Computed values

When CrPO4F (C2/c, no. 15) is calculated with r2SCAN+U, the principal EFG component Vzz at the Cr site is 4.33 ×10²¹ V/m², the Cr quadrupolar asymmetry parameter ηQ is 0.81, the absolute value of eQV_zz/h at the chromium nucleus is 15.7 MHz, the maximum chromium nuclear quadrupole resonance (NQR) frequency is 8.67 MHz, the principal EFG component Vzz at the P site is 0.83 ×10²¹ V/m² and the P quadrupolar asymmetry parameter ηQ is 0.56. When Ir3Co (I4/mmm, no. 139) is calculated with r²SCAN, the absorptive part of the interband relative permittivity at 0.5 eV is 82, the absorptive part of the interband relative permittivity at 0.75 eV is 75, the absorptive part of the interband relative permittivity at 1 eV is 59, the absorptive part of the interband relative permittivity at 1.25 eV is 59, the absorptive part of the interband relative permittivity at 1.5 eV is 55 and the absorptive part of the interband relative permittivity at 2 eV is 45. When NiLaSb (P6_3/mmc, no. 194) is calculated with r²SCAN, the absorptive part of the interband relative permittivity at 0.5 eV is 3.8, the absorptive part of the interband relative permittivity at 0.75 eV is 30, the absorptive part of the interband relative permittivity at 1 eV is 21, the absorptive part of the interband relative permittivity at 1.25 eV is 20, the absorptive part of the interband relative permittivity at 1.5 eV is 17 and the absorptive part of the interband relative permittivity at 2 eV is 14. When calcium niobium oxynitride (Pmc2_1, no. 26) is calculated with r²SCAN, the bulk elastic modulus is 144 GPa.